Calculated properties

Task: estimate the optB88-vdW//rev-vdW-DF2 result for the reaction Ru(dmbd)* → Ru* + dmbd* on Ru(10-11) (dmbd: 2,3-dimethylbutadiene) (remark: the same calculation in rev-vdW-DF2 missed its lab check; an earlier saddle may be higher).
Answer: E_TS − E_IS, with the adsorbed reactant as initial state 0.42 eV

Task: estimate the RPBE//rev-vdW-DF2 result for the reaction CHNH* → CH* + NH* on Si-terminated PtSi(011) (axes b < a < c).
Answer: E_TS − E_IS, with the adsorbed reactant as initial state 2.17 eV

Task: estimate the rev-vdW-DF2 result for CH₃N* ⟶ CH₃* + N* at the Si-terminated (011) facet of RhSi (MnP structure type, lattice constants b < a < c) (remark: this method missed its lab check).
Answer: E_TS − E_IS, with the adsorbed reactant as initial state 2.11 eV

Task: estimate the r2SCAN+rVV10//rev-vdW-DF2 result for Ta(CH₃O)₃(NH₃)(ads) → Ta(CH₃O)₂(NH₃)(ads) + CH₃O(ads) on ε-TaN(10-11) (N termination) (remark: the same calculation in rev-vdW-DF2 missed its lab check).
Answer: E_TS − E_IS, with the adsorbed reactant as initial state 0.54 eV

Q: What does rev-vdW-DF2 give for the elementary step OSiO* + * → SiO* + O* on RuAl(100) with Al termination (remark: this method missed its lab check)?
A: The E_TS − E_IS, with the adsorbed reactant as initial state is 1.37 eV.

Task: estimate the r2SCAN+rVV10//rev-vdW-DF2 result for the reaction Mo(N(CH3)2)2N* → Mo(N(CH3)2)N* + N(CH3)2* on Mo/N-terminated β-Mo2N(001) (remark: the same calculation in rev-vdW-DF2 missed its lab check).
Answer: E_TS − E_IS, with the adsorbed reactant as initial state 1.61 eV

Q: What does rev-vdW-DF2 give for Si(CH3)(CHCH2)(a) → SiCH3(a) + CH2CH(a), θ-CuAl2(001), Al termination (remark: this method missed its lab check)?
A: The E_TS − E_IS, with the adsorbed reactant as initial state is 0.87 eV.

Task: estimate the optB88-vdW//rev-vdW-DF2 result for dissociation of H from adsorbed SiH₃OC(CH₃)(CHC(CH₃)(O)), leaving SiH₂OC(CH₃)(CHC(CH₃)(O))* with H* also adsorbed, at Rh(211) (remark: the same calculation in rev-vdW-DF2 missed its lab check; a lower, chelated state may have been missed; it probably has a faster way to split; the saddle is mainly another motion than the bond's breaking).
Answer: E_TS − E_IS, with the adsorbed reactant as initial state 0.12 eV

Q: What does RPBE//rev-vdW-DF2 give for the reaction SiH4* → SiH3* + H* on Si-terminated tetragonal MoSi2(112) precovered with 14.5 F per nm² (1.24 nm² cell) (remark: the surface itself rearranges; the layer has a lower arrangement that the search missed; the barrier may be too high, as the path starts above the reactants' lowest state; the saddle has no imaginary mode on a rigid slab; the layer rearranges into a higher form than its reference, and a lower one may exist; may include a further rebuilding of the surface; the reactant is unbound in this method, so this means little)?
A: The E_TS − E_IS, with the adsorbed reactant as initial state is 1.75 eV.

Q: What does RPBE//rev-vdW-DF2 give for HI* + * → H* + I* on Si-terminated tetragonal WSi₂(112), with * a surface site?
A: The E_TS − E_IS, with the adsorbed reactant as initial state is 0.08 eV and the transition-state energy relative to the gas-phase reactant is 0.11 eV.

Task: estimate the optB88-vdW//rev-vdW-DF2 result for the surface reaction Ir(CO)₃(a) → Ir(CO)₂(a) + CO(a) over Si-terminated IrSi(011) (axes b < a < c) (remark: the same calculation in rev-vdW-DF2 missed its lab check).
Answer: E_TS − E_IS, with the adsorbed reactant as initial state 0.45 eV

Task: estimate the optB88-vdW//rev-vdW-DF2 result for the dissociative step AlI → Al + I with all species adsorbed on Al/Sc-terminated Al₃Sc(111) (remark: the same calculation in rev-vdW-DF2 missed its lab check).
Answer: E_TS − E_IS, with the adsorbed reactant as initial state 0.02 eV and transition-state energy relative to the gas-phase reactant -2.06 eV

Q: What does RPBE//rev-vdW-DF2 give for the reaction AlH(Cp)* → Al(Cp)* + H* on Al/Ir-terminated IrAl(110) (remark: DFT didn't follow the whole path)?
A: The E_TS − E_IS, with the adsorbed reactant as initial state is 0.69 eV.

Q: What does r2SCAN+rVV10//rev-vdW-DF2 give for the reaction Ni(CO)3* → Ni(CO)2* + CO* on Al/Ni-terminated NiAl(110) precovered with 5.3 Al(CH3) per nm² (0.94 nm² surface supercell) (remark: the same calculation in rev-vdW-DF2 missed its lab check on clean surfaces' barriers; the barrier may be too low, as DFT didn't follow the whole path)?
A: The E_TS − E_IS, with the adsorbed reactant as initial state is 0.33 eV, the reverse activation barrier from the separately adsorbed products is 1.08 eV and the transition-state energy relative to that on the clean surface, both referenced to the gas phase is 0.24 eV.

Q: What does rev-vdW-DF2 give for the H-transfer step from adsorbed CH₃CH to the Co(0001) surface, CH₃CH* → CH₂CH* + H* (remark: this method missed its lab check)?
A: The E_TS − E_IS, with the adsorbed reactant as initial state is 0.39 eV.

Task: estimate the r2SCAN+rVV10//rev-vdW-DF2 result for Al(C₂H₅)Cl₂(a) → AlCl₂(a) + C₂H₅(a) at the Al-terminated Al₃Ta(110) surface (remark: the same calculation in rev-vdW-DF2 missed its lab check; the saddle is mainly another motion than the bond's breaking).
Answer: E_TS − E_IS, with the adsorbed reactant as initial state 0.72 eV and transition-state energy relative to the gas-phase reactant -1.48 eV

Task: estimate the RPBE//rev-vdW-DF2 result for CN(ads) → C(ads) + N(ads) on CoAl(110) with Al/Co termination.
Answer: E_TS − E_IS, with the adsorbed reactant as initial state 2.24 eV

Task: estimate the rev-vdW-DF2 result for the reaction CH2NHC* → CHNHC* + H* on Ir(111) (remark: this method missed its lab check).
Answer: E_TS − E_IS, with the adsorbed reactant as initial state 0.77 eV

Task: estimate the RPBE//rev-vdW-DF2 result for the reaction CH2OH* → HCHO* + H* on Si-terminated NiSi2(111).
Answer: E_TS − E_IS, with the adsorbed reactant as initial state 1.13 eV

Q: What does RPBE//rev-vdW-DF2 give for the reaction SiH4* → SiH3* + H* on Ni-terminated δ-Ni2Si(100) (axes b < a < c) precovered with 1.9 (EtCp) per nm² (1.57 nm² cell) (remark: it may split as it lands; the top lies below the separated reactants or products)?
A: The E_TS − E_IS, with the adsorbed reactant as initial state is 0.05 eV.

Q: What does optB88-vdW//rev-vdW-DF2 give for CHOH* dissociation into COH* and H* on the Si-terminated C49-TiSi₂(021) surface (a < c < b) (remark: the same calculation in rev-vdW-DF2 missed its lab check)?
A: The E_TS − E_IS, with the adsorbed reactant as initial state is 0.91 eV.

Task: estimate the rev-vdW-DF2 result for the surface reaction SiCl₂CH₃(a) → CH₃(a) + SiCl₂(a) on ZrSi₂(021) terminated by Si (cell with c < a < b) (remark: this method missed its lab check).
Answer: E_TS − E_IS, with the adsorbed reactant as initial state 1.55 eV

Task: estimate the RPBE//rev-vdW-DF2 result for the surface reaction CHOH_ads → HCO_ads + H_ads on NiSi(010) terminated by both Ni and Si atoms (axis convention b < a < c).
Answer: E_TS − E_IS, with the adsorbed reactant as initial state 0.70 eV

Task: estimate the rev-vdW-DF2 result for the HI(a) → H(a) + I(a) dissociation step on the Mo(321) facet (remark: this method missed its lab check; the saddle is mainly another motion than the bond's breaking).
Answer: E_TS − E_IS, with the adsorbed reactant as initial state 0.11 eV and transition-state energy relative to the gas-phase reactant -0.85 eV

Q: What does RPBE//rev-vdW-DF2 give for the O-transfer step from adsorbed CHCHO to the Pt(111) surface, CHCHO* → C₂H₂* + O*?
A: The E_TS − E_IS, with the adsorbed reactant as initial state is 1.91 eV.

Q: What does RPBE//rev-vdW-DF2 give for the elementary step SiH₂* + * → SiH* + H* on NbSi₂(10-12) with Si termination?
A: The E_TS − E_IS, with the adsorbed reactant as initial state is 0.08 eV.

Task: estimate the RPBE//rev-vdW-DF2 result for Al(CH₃)ClF(ads) → AlClF(ads) + CH₃(ads) on γ-TiAl(110) with Al termination.
Answer: E_TS − E_IS, with the adsorbed reactant as initial state 0.61 eV and transition-state energy relative to the gas-phase reactant -0.51 eV

Q: What does rev-vdW-DF2 give for the formation of C5H5* and SiH₂* from cyclo[CH(SiH₂)CHCHCHCH]* on silicon-terminated TiSi(210) (axis convention b < c < a) (remark: this method missed its lab check; the saddle is mainly another motion than the bond's breaking)?
A: The E_TS − E_IS, with the adsorbed reactant as initial state is 0.49 eV.

Q: What does RPBE//rev-vdW-DF2 give for the surface dissociation step TiNI₃* + * → TiNI₂* + I* on N/Ti-terminated TiN(100)?
A: The E_TS − E_IS, with the adsorbed reactant as initial state is 0.24 eV.

Q: What does r2SCAN+rVV10//rev-vdW-DF2 give for cyclo[CH₂CH₂CH₂CH₂CH]* → cyclo[CH₂CH₂CH₂CHCH]* + H* on the Sc/Si-terminated ScSi(010) surface (axes c < a < b) (remark: the same calculation in rev-vdW-DF2 missed its lab check; the program warned about an electronic state)?
A: The E_TS − E_IS, with the adsorbed reactant as initial state is 0.81 eV.

Q: What does rev-vdW-DF2 give for the Cl-transfer step from adsorbed SiHCl₃ to the Ni(111) surface, SiHCl₃* → SiHCl₂* + Cl* (remark: this method missed its lab check; it probably has a faster way to split; the saddle is mainly another motion than the bond's breaking)?
A: The E_TS − E_IS, with the adsorbed reactant as initial state is 0.31 eV and the transition-state energy relative to the gas-phase reactant is -0.12 eV.

Q: What does r2SCAN+rVV10//rev-vdW-DF2 give for the reaction CH2NH* → CHNH* + H* on Co/Si-terminated CoSi2(110) (remark: the same calculation in rev-vdW-DF2 missed its lab check)?
A: The E_TS − E_IS, with the adsorbed reactant as initial state is 0.59 eV and the transition-state energy relative to the gas-phase reactant is -1.57 eV.